Calculated properties

* amorphous gallium zinc oxide with an atomic Ga:Zn ratio of 1:5, Zn atom (bonded to 4 O; 3.90 Å from the defect) at an O vacancy (charge +2; the missing O was bonded to 4 Zn; nearest metals Zn at 2.1 Å, Zn at 2.6 Å, Zn at 2.7 Å, Zn at 2.8 Å and Zn at 3.4 Å): HSE06 on r2SCAN geometries (remark: such values missed their lab check; a learned potential made the glass; the sign means little, as η is near 1) ⁶⁷Zn quadrupole coupling C_Q (eQV_zz/h) -24.4 MHz
* gallium mononitride (GaN), nitrogen-site sulfur adjacent to gallium-site calcium, charge +1, spin 1/2, about Cs symmetry, nucleus: S with 3 Ga at 2.23 to 2.24 Å and 1 Ca at 2.53 Å, part of the defect, 3.55 Å from the atom with the most spin: HSE06 hybrid DFT (remark: the isotropic part lacks core polarization) isotropic hyperfine parameter a for ³³S -0.17 MHz, uniaxial hyperfine constant (A∥ − a)/2 of sulfur-33 0.61 MHz
* oxygen interstitial (O_i) in the vicinity of the SiO2–4H-SiC(11-20) interface, 1.7 Å into the amorphous SiO2 from interface 1, bonded to 1 O + 1 Si at charge 0, bonded to 2 Si at charge -2, Fermi level at the VBM of 4H-SiC, against O2 molecules: r2SCAN meta-GGA (remark: one site in one model; its rebonding leaves an atom further out short of a bond; its depth differs with its charge; not checked against measurements) formation energy (q = -1) 0.53 eV, formation energy (q = -2) 1.98 eV
* gaseous Ru(Me-amd)(CO)2, name: dicarbonyl(N,N'-dimethylacetamidinato)ruthenium: binary-encounter-Bethe (BEB) theory on G0W0 levels//ωB97X-D3(BJ) (remark: not checked against measurements) electron collisional ionisation rate coefficient in a Maxwellian plasma with kT_e = 2 eV 1.2e-15 m³/s, electron collisional ionisation rate coefficient in a Maxwellian plasma with kT_e = 3 eV 7.7e-15 m³/s, electron collisional ionisation rate coefficient in a Maxwellian plasma with kT_e = 5 eV 4.2e-14 m³/s, electron collisional ionisation rate coefficient in a Maxwellian plasma with kT_e = 10 eV 2e-13 m³/s
* hydroxylated monoclinic HfO2(-111), with 2.3 terminal OH and 2.3 bridging OH per nm², C atom (in C7H12NOZr; bonded to H, 2 C and Zr; one of 5 alike) of the adsorbed product of the step O-Zr(C5H5)(NMe2)2* + H2O → O-Zr(C5H5)(NMe2)(OH)* + HNMe2 (earlier: ZrCp(NMe2)3 binds at O-H and loses NMe2 as HNMe2), coverage 0.76 per nm²: r2SCAN+rVV10 (remark: the product may have lower forms) interatomic distance between bonded C and H atoms 1.08 Å, lower end of the C–C bond-length range 1.41 Å, max. C-C bond distance 1.42 Å, interatomic distance between bonded C and Zr atoms 2.59 Å, height relative to the topmost heavy atom of the surface before adsorption 3.4 Å
* ZrCp(NMe2)3 adsorbed on bare Al(111), coverage 0.91 per nm², intact: r2SCAN+rVV10 (remark: partly dissociated, with a bond stretched by over 18%) minimum Zr-Al distance between adsorbate Zr and surface Al 3.13 Å, minimum N-Al distance between adsorbate N and surface Al 1.97 Å, largest change in Zr–N bond distance upon adsorption 0.477 Å, largest change in Zr–C bond distance upon adsorption -0.075 Å, largest change in C–N bond distance upon adsorption 0.032 Å
* vapor-phase conversion of IrCl(CO)3 to Ir(N(CH3)2)(CO)3 by ligand exchange with SiH3N(CH3)2 (byproduct SiH3Cl): CCSD(T)//ωB97X-D3(BJ) (remark: not checked against measurements) 298 K reaction enthalpy 45.3 kJ mol⁻¹
* freestanding rutile-type GeO2 (P42/mnm) nanosheet with (110) faces and a thickness of 4 cation layers, 1 × (one O → 2 Cl) per face, 2×1 cell, 36 Å²: one-shot HSE06 on r2SCAN+rVV10 orbitals and geometries (remark: not checked against measurements) surface energy γ (mean of both faces, relative to the crystal and free HCl and H2O at 0 K) 0.60 J m⁻², E_rel (ref. bulk P42/mnm rutile + free HCl + free H2O, T = 0 K) 167.5 meV per cation, E_sub per substitution of 2 Cl for one O on the pristine slab, using HCl and producing H2O (negative when energetically favoured) -0.955 eV, IE shift vs. bare film (from bulk Ev, avg. of both faces) -0.10 eV
* monoclinic zirconium(IV) oxide (P21/c, no. 14), zirconium-site silicon adjacent to zirconium-site silicon, charge +1, spin 1/2, about C1 symmetry, nucleus: O with 2 Si at 1.66 to 1.88 Å and 1 Zr at 2.37 Å, 4.26 Å from the atom with the most spin: HSE06 hybrid DFT (remark: the sign means little, as η is near 1) ¹⁷O quadrupolar coupling constant CQ -4.26 MHz, asymmetry parameter η 0.93
* amorphous indium gallium oxide with an atomic In:Ga ratio of 1:2, O atom (bonded to 3 Ga; 3.10 Å from the defect) at an O vacancy (charge +2; the missing O was bonded to 1 In and 2 Ga; nearest metals Ga at 2.1 Å, Ga at 2.4 Å, Ga at 2.8 Å, In at 3.2 Å and Ga at 3.4 Å): r2SCAN meta-GGA (remark: such values missed their lab check; a learned potential made the glass; includes a lasting rearrangement of the glass) C_Q(¹⁷O) 6.22 MHz, electric field gradient asymmetry parameter 0.22
* non-crystalline GeS2, one Ne atom: transition-state theory on PBE0-D3(BJ) on r2SCAN+rVV10 geometries (remark: not checked against measurements; a learned potential made the glass; uncertain by an order of magnitude or more; a real film may be far more permeable; in some cells the top is approximate, as no saddle converged, or the barrier is only a lower bound for its path) base-10 logarithm of the dilute-gas permeability P in mol/(m s Pa) at 25 °C, median across 5 cells -18.6, base-10 logarithm of the dilute-gas permeability P in mol/(m s Pa) at 200 °C, median across 5 cells -16.6, base-10 logarithm of the dilute-gas permeability P in mol/(m s Pa) at 400 °C, median across 5 cells -15.6
* Al(dmap)(CH3) adsorbed on Al-terminated NiAl(100), dmap: 1-dimethylamino-2-propoxide: RPBE//rev-vdW-DF2 (remark: the same calculation in rev-vdW-DF2 missed its lab check; some starts fell apart, so it may be short-lived) formation energy relative to Al(s), CH4(g), H2O(g), NH3(g) and H2(g) 4.41 eV
* Cu2O (Pn-3m), Cl on O's site, net spin 1 μB at charge 0 and 0 μB at charge -1, in a metastable form at charge 0: HSE06 hybrid DFT (remark: it has rearranged away from the named sites; one charge is never the lowest (negative U); one vibration describes it poorly; from an extrapolated curve; such barriers missed their lab check, and real ones can be far lower) ΔEb for hole capture, q = -1 (classical, from potential energy curves along the configuration coordinate) 0.70 eV
* cyclo[CCCCHCH] adsorbed on the Ru(10-15) surface bearing 8.9 O per nm², surface cell area 1.35 nm²: rev-vdW-DF2 (remark: this method missed its lab check on clean surfaces; the layer rearranges into a higher form than its reference, and a lower one may exist; the search may have missed a lower arrangement of the layer) E_f (vs. CH4(g), H2(g)) 6.86 eV, adsorption energy difference from the bare surface (positive if weaker) 1.48 eV
* amorphous indium gallium oxide with an atomic In:Ga ratio of 3:1, In atom (with a share of the trapped electrons; neighbours O at 2.08, 2.11, 2.13 and 2.28 Å; nearest metal In at 2.94 Å; 1.83 Å from the defect) at an O vacancy (charge 0; the missing O was bonded to 3 In; nearest metals In at 1.6 Å, In at 1.8 Å, In at 2.3 Å, Ga at 3.6 Å and In at 3.8 Å): r2SCAN ΔSCF (remark: not checked against measurements; a learned potential made the glass) core-electron binding energy shift ΔCEBE of In 3d from the In mean in the defect-free film -0.38 eV
* shorted metal-ferroelectric-metal structure of Pca2_1 HfO2(001) with Ti-terminated TiC(111) as top and bottom electrodes, film thickness 8 cation planes, misfit strain taken up by rock-salt TiC, sharp interfaces, no domain walls, P measured from cubic fluorite: r2SCAN+rVV10 (remark: this method missed its lab check; includes any change in the interface's bonding) change in electron barrier height on polarisation reversal (pointing away from the electrode minus towards it) 0.53 eV, effective screening length λ_eff 0.047 Å
* α-cristobalite SiO2(101) surface with a single-silanol density of 4.9 nm⁻², reaction O-Si(OEt)3* + H2O + H2O → O-Si(OH)(OEt)2* + EtOH + H2O (co-reactant's ligand exchange; following O-H* + Si(OEt)4 → O-Si(OEt)3* + EtOH; the grafted Si is bonded to one O of the surface), 1.63 nm² surface cell: r2SCAN+rVV10 Si–O distance for the bond formed in the reaction, in the product 1.62 Å
* ordered In0.25Al0.75As (P-43m, no. 215), interstitial ruthenium atom, ordered phase of the alloy: r2SCAN meta-GGA (remark: the spin is unsure; a lower state may be missing) number of unpaired electrons in the +2 charge state 0.0, number of unpaired electrons in the +1 charge state 1, number of unpaired electrons in the 0 charge state 2, number of unpaired electrons in the -2 charge state 0.0, Ru local moment for q = +1 (PAW sphere) 0.78 μ_B, Ru local moment for q = 0 (PAW sphere) 1.50 μ_B
* the gas-phase dissociative ionization e⁻ + TaCl4(NiPr2) → TaCl4 + NiPr2⁺ (rearranged) + 2 e⁻: r2SCAN-D4//ωB97X-D3(BJ) (remark: not checked against measurements) Eth (thermochemical, 0 K) 7.88 eV
* InGaZnO4 (P2/m), Tc on Ga's site, Ga and Zn ordered in rows, charge +1, spin 3/2, about Cs symmetry, nucleus: In with 6 O at 2.15 to 2.32 Å, 3.72 Å from the atom with the most spin: PBEsol on HSE06 geometries (remark: the isotropic part lacks core polarization) indium-115 isotropic HFC constant 23.8 MHz, axial component of the ¹¹⁵In hyperfine tensor, (A∥ − a_iso)/2 1.47 MHz
* hafnium(IV) silicate (HfSiO4) (I41/amd, no. 141), V_O-mediated S_O diffusion, path: the lowest for long-range travel, charge 0: HSE06 hybrid DFT (remark: not checked against measurements) lowest principal component of the activation elastic dipole tensor, transition state minus the orientation average of the ground state (positive if the crystal expands) -9.4 eV, intermediate principal component of the activation elastic dipole, saddle point minus orientation-averaged ground state (positive if it expands the crystal) -1.1 eV, max. principal value of the migration dipole tensor, transition state minus orientational average of the ground state (> 0 for expansion) 24.7 eV
* NiSi (Pnma), randomly placed Zn atoms on Si sites, 6.2 per 100 lattice sites, or 12% of the Si sites: r2SCAN on PBEsol geometries (remark: a cell changed shape, which a film might not allow) approximate Ni share of the projected DOS at the Fermi level 82 %, approximate Si share of the projected DOS at the Fermi level 15 %, approximate Zn share of the projected DOS at the Fermi level 2 %
* aluminium nitride (AlN), aluminum-site germanium adjacent to aluminum-site gallium, charge 0, spin 1/2, about Cs symmetry, nucleus: Al with 4 N at 1.86 to 1.89 Å, 3.19 Å from the atom with the most spin: PBEsol on HSE06 geometries (remark: this charge is never the stable one) quadrupole coupling constant CQ(²⁷Al) 1.66 MHz, N↑ − N↓ in the atom's Voronoi cell 0.015 electrons
* wet hydrolysis step breaking the Si–C bond of Si(OH)3–CH2F, a low-k film cluster model with or without prior plasma exposure, pure water, 3 explicit water molecules added, via the associative pathway: DLPNO-CCSD(T)/CBS//B3LYP-D4 plus ωB97M-V/SMD solvation (remark: this method missed its lab check) effective activation Gibbs energy at 25 °C (maximum rise above the lowest preceding minimum, reactants included) 189.0 kJ mol⁻¹, log₁₀(k_TST/s⁻¹) per bond (pure H₂O, 25 °C) -20.3
* amorphous indium zinc oxide with an atomic In:Zn ratio of 5:1, O atom (bonded to 2 In and 1 Zn at 1.95 to 2.09 Å), pristine, quenched model 5: r2SCAN with semicore states (remark: such values missed their lab check; a learned potential made the glass) C_Q(¹⁷O) 4.47 MHz
* 4H-carborundum, silicon-site phosphorus adjacent to a carbon-on-silicon antisite, 4H polytype, charge 0, spin 1/2, on the quasi-cubic site of Si and the quasi-cubic site of Si, about C1 symmetry, nucleus: C with 3 C at 1.56 to 1.57 Å, part of the defect and with the most spin: DD-PBE0 on HSE06 geometries (remark: this charge is never the stable one) ¹³C isotropic hyperfine parameter a_iso 111 MHz, axial component b of the carbon-13 hyperfine tensor (A∥ = a + 2b) 57.1 MHz, N↑ − N↓ in the atom's Voronoi cell 0.531 electrons
* amorphous indium gallium oxide with an atomic In:Ga ratio of 1:1, In atom (bonded to 4 O at 2.04 to 2.11 Å), pristine, quenched model 7: LAK on r2SCAN geometries (remark: such values missed their lab check, which had only other elements; a learned potential made the glass) C_Q (e²qQ/h) of ¹¹⁵In -319 MHz
* amorphous Ga-Zn oxide (Ga:Zn = 1:1), O atom (bonded to 1 Ga and 2 Zn at 1.81 to 1.98 Å), defect-free, quenched sample 4: LAK on r2SCAN geometries (remark: such values missed their lab check; a learned potential made the glass) C_Q(¹⁷O) 4.96 MHz
* Hf0.5Zr0.5O2:Er (Pca2₁, 6.25% cation-site substitution, 1.56% of O sites vacant for charge balance), in-plane lattice fixed to the polar phase's (111) plane at 0% biaxial strain, most stable orientation of this phase, one Hf15Zr15Er2O63 special quasirandom structure: r2SCAN+rVV10 unit-cell volume per cation site 33.85 Å3, (σxx + σyy)/2 with z along the plane normal, tensile positive 0.2 GPa
* the aqueous cleavage of the Si-N bond of Si(NH2)F2-N(SiH3)2 (a cluster model of silicon nitride) by H3PO4 with H3O⁺, 3 further explicit waters, etchant at 1 mol/L, its parts already together, associative path: ωB97M-V/SMD//B3LYP-D4 (remark: this method missed its lab check; no saddle was found, so a constrained structure stands in for it) relative Gibbs energy of TS1 (Si-O formation, 25 °C, separated reactants taken as zero) 13.0 kJ mol⁻¹
* H-terminated Si(001)-(2×1) under +1.5% in-plane strain, neutral S atom on Si's site, 2.44 nm² surface cell: r2SCAN+rVV10 ⟨d(S–host)⟩, layer 4, between dimer rows 2.51 Å, mean S–host bond length in the fourth atomic layer (under a dimer row) 2.42 Å, mean S-host bond distance (S in the 6th atomic layer) 2.48 Å, mean host–S bond length for substitutional S in the ninth atomic layer 2.48 Å, ⟨d(S–host)⟩, top layer, site's H removed 2.34 Å
* β-Si3N4(0001) surface with 6.0 NH2/nm² and 6.0 NH/nm², reaction N-H* + SiH3Cl → N-SiH3* + HCl (first ligand exchange), 1.50 nm² supercell: r2SCAN+rVV10 (remark: not checked against measurements) pre-reaction adsorption energy (negative = energetically favorable) -0.48 eV, reaction energy with reactants and products at infinite separation 0.19 eV, ΔE_rxn from separated reactants to products still adsorbed on the surface -0.12 eV, ΔE for desorption of the volatile product 0.31 eV